First-principles data

When Ga2N5ScY2 (R3m, #160) (at the lattice parameters of ScIn2Ga2N5) is calculated with MN12-SX, the calculated smallest direct gap is 2.751 eV.
When AgErTe2 (R-3m, #166) is calculated with GGA-PBEsol, the formation energy is -0.80 eV/atom.
When CdMg3Se4 (Pmm2) is calculated with GGA-PBEsol, the static dielectric constant is 7.9.
When ordered Al0.75Ga0.25O (C2, #5) is calculated with r2SCAN meta-GGA, the formation energy is -2.36 eV/atom.
We ran HSE06 hybrid DFT on GeP4Si2 (Imma, #74) and found that its density of states within about 0.4 eV of the Fermi level is 0.272 states/eV per atom, its shear modulus (Hill average) is 37.89 GPa, its Young's modulus (Hill average) is 101.8 GPa, its highest zone-centre vibration of the computed cell is 457.6 cm⁻¹, its energy of mixing from Ge3P4 and Si3P4 in the Fd-3m structure is 33.39 meV/atom and its Poisson's ratio (Hill average) is 0.343.
When HfZrS3Te (Cm) (-1.5% biaxial strain in the (100) plane) is calculated with vdW-DF-C09, the calculated band gap is 0.00 eV.
We ran GGA-PBEsol on CuNiYZn (R3m, #160) and found that its lowest optical phonon at the zone centre (negative if imaginary) is 96.69 cm⁻¹.
When ordered Zr0.5Ti0.5ZnCuIn (P-4m2, #115) is calculated with GGA-PBEsol, the lowest optical phonon at the zone centre (negative if imaginary) is 52.52 cm⁻¹, the resistivity from phonons at 300 K (in the basal plane) is 34.33 μΩ cm, the resistivity from phonons at 300 K (along c) is 35.96 μΩ cm, the electron-phonon coupling constant λ is 0.349 and the electrons' mean free path at 300 K is 5.993 nm.
We ran OFR2 on CrB-type BNb (under biaxial strain of +1.6% in the (001) plane, other dimensions fixed) and found that its density of states within about 0.2 eV of the Fermi level is 0.246 states/eV per atom, its mean Fermi velocity is 5.782 10⁵ m/s, its energy relative to the unstrained cell is 11.12 meV/atom and its mean in-plane stress, positive in tension is 9.746 GPa.
We ran BLYP on Ni5Cu (P4/mmm) (on the lattice of Ni5Ag) and found that its magnetic moment is 0.49 μB/atom.
We ran r2SCAN meta-GGA on Hg3S4Te2Zn3 (Cm, #8) and found that its electron effective mass is 0.07 m_e.
We ran TASK on ordered InTe0.25S0.75 (Pm, #6) and found that its hole mass (harmonic mean over directions) is 0.489 m_e.
When C4MoSi2Ti (P3m1, #156) (P = 8 GPa) is calculated with r2SCAN+SOC, the density of states within about 0.2 eV of the Fermi level is 0.220 states/eV per atom.
We ran GGA-PBEsol on AlO3Sc (R32, #155) (remark: without LO-TO splitting) and found that its highest zone-center phonon is 673 cm-1.
When ST12 Ge ((001) in-plane biaxial strain of +3%) is calculated with Tersoff (force field), the energy relative to the unstrained cell is 12.73 meV/atom and the mean in-plane stress, positive in tension is 3.069 GPa.
We ran GGA-PBEsol on rock-salt BaSe (Fm-3m) and found that its calculated band gap is 1.84 eV. In experiments on it, the band gap is 3.42 eV (NaCl type, single crystal, 2 K, indirect, X conduction band to Gamma valence band).